First-principles data

| Formula | System | Method | r(Nb-F) at the TS, bond formed [angstrom] | Nb-F distance at the transition state, a bond that the reaction breaks, shorter of two [angstrom] | r‡(Nb-F), longer of two cleaved bonds [angstrom] | Lower bound on the magnitude of the transition-state imaginary frequency [cm^-1] |
|---|---|---|---|---|---|---|
| Nb(110) with 0.8 F per nm² on its terrace | etch step *Nb + *F → NbF(g) (the Nb is an adatom, and takes F from the terrace), 1.23 nm² cell | r2SCAN+rVV10 | 2.45 | 2.27 | 2.44 | 77 |